Calculated properties

Formula	Space group	Case	Theory	Result
cubic LiHfPd₂ intermetallic	Fm3̄m	using the MgHfPd₂ cell parameters	LDA	elastic constant C44 30.55 GPa; Poisson's ratio (Hill average) 0.433; longitudinal speed of sound in a polycrystal 3.491 km/s; transverse speed of sound in a polycrystal 1.200 km/s; elastic Debye temperature 160.4 K
orthorhombic mercury beryllium telluride (HgBe₂Te₃)	Imm2	-	PET-OMAD-S (machine-learned potential)	bulk modulus 52 GPa
rhombohedral Pb₇STe₆	R3̄m	external pressure of 8 GPa	GFN1-xTB (tight binding)	volume 27.0 Å³ per atom
Fe3Cu4	R3	+1.5% biaxial strain in the (10-10) plane	HSE06	density of states within about 0.2 eV of the Fermi level 0.289 states/eV per atom; spin polarisation near the Fermi level -26.79 %; largest spin moment on one atom 3.165 μB